Simulation summary

According to r2SCAN+U+rVV10, a (210) slab of inverse spinel Fe₂NiO₄ [P4₁22] has a specific surface energy of 1.82 J m⁻².
According to r2SCAN meta-GGA, the (100) surface of Ta5Ru6Rh [Immm] has a specific surface energy of 2.75 J m⁻².
At the r2SCAN+rVV10 level, a (101) slab of InCuSiTe₄ [I4̄] shows a specific surface energy of 0.49 J m⁻².
At the r2SCAN meta-GGA level, a (102) slab of BeHgSi₂N₄ [I4̄] shows a specific surface energy of 1.71 J m⁻².
At the r2SCAN+U+rVV10 level, a (011) slab of NiSO₄ [Cmcm] shows a specific surface energy of 0.85 J m⁻².
According to r2SCAN meta-GGA, the (110) surface of Hf24Si15Sb [Imm2] has a specific surface energy of 2.09 J m⁻².
At the r2SCAN+rVV10 level, a (112̄0) slab of SnPb₄TeS₄ [R3m] (remark: perhaps lowered by a distortion) shows a specific surface energy of 0.53 J m⁻².
According to r2SCAN meta-GGA, a (100) slab of Co₄GeO₈ [F4̄3m] (without spin polarization) has a specific surface energy of 0.84 J m⁻².
According to r2SCAN+rVV10, a (213̄1) slab of Ni₁₂Y₂As₇ [P6̄] (without spin polarization) has a specific surface energy of 1.52 J m⁻².
At the r2SCAN+rVV10 level, a (001) slab of Ga₂In₂CuSb₂PTe₂ [I4̄m2] shows a specific surface energy of 0.41 J m⁻².
According to r2SCAN+rVV10, a (110) slab of CdAg₂GeTe₃Se [Cm] (remark: perhaps lowered by a distortion) has a specific surface energy of 0.42 J m⁻².
At the r2SCAN meta-GGA level, a (011) slab of SnHgAg₂TeSe₃ [P1] (remark: perhaps lowered by a distortion) shows a specific surface energy of 0.23 J m⁻².